DFT-r2SCAN gives Mo substitution for Si at the (131) TB of C54 TiSi2 (1 solute atom per 0.73 nm², axes chosen with a < b < c) (remark: not checked against measurements) a Rice-Wang change in the work of separation per solute atom (negative if embrittling) (solute left where the cleavage finds it) of 0.25 eV, a change in the work of separation per area (solute left where the cleavage finds it) of 0.05 J/m² and a free-surface segregation energy from a substitutional site in bulk TiSi2 (negative if bound) (solute left where the cleavage finds it) of -0.83 eV.